{"formula": "monoclinic HfO2", "sg": "P21/c", "case": "interstitial W, net spin 1 μB at charge -3 and 0 μB at charge -4", "xc": "DD-r2SCAN", "remark": "one charge is never the lowest (negative U); such values missed their lab check", "relaxation energy in charge state -3, from the equilibrium geometry of charge state -4 [eV]": 0.91, "Huang–Rhys factor in charge state -3, starting from the geometry of charge state -4": 40, "effective phonon energy ħΩ in charge state -3, along the -3/-4 configuration coordinate [meV]": 17, "relaxation energy in charge state -4, from the equilibrium geometry of charge state -3 [eV]": 1.17, "Huang–Rhys factor in charge state -4, starting from the geometry of charge state -3": 57, "effective phonon energy ħΩ in charge state -4, along the -3/-4 configuration coordinate [meV]": 17}
{"formula": "Ta(N(CH3)2)2 adsorbed on Al-terminated Al3Ta(110) precovered with 17.2 Al per nm²", "case": "A = 1.4 nm²", "xc": "r2SCAN+rVV10//rev-vdW-DF2", "remark": "the same calculation in rev-vdW-DF2 missed its lab check on clean surfaces", "formation energy referenced to solid Ta and gas-phase CH4, NH3 and H2 [eV]": 3.40, "ΔE_ads relative to the clean surface (positive = weaker adsorption) [eV]": 0.26}
{"formula": "the gas-phase ligand exchange Ru(CH3)2Cl2 + Al(CH3)3 → Ru(CH3)3Cl + Al(CH3)2Cl", "xc": "PBE0-D3(BJ) on a saddle from the learned potential OrbMol-v2", "remark": "not checked against measurements; DFT didn't confirm this saddle", "electronic energy of the singlet transition state relative to the separated reactants [kJ mol⁻¹]": -41.4}
{"formula": "isolated F adatom on Al(100)", "xc": "GGA-PBEsol", "remark": "the same calculation in r2SCAN+rVV10 missed its lab check on barriers", "lowest hopping diffusion barrier [eV]": 0.210}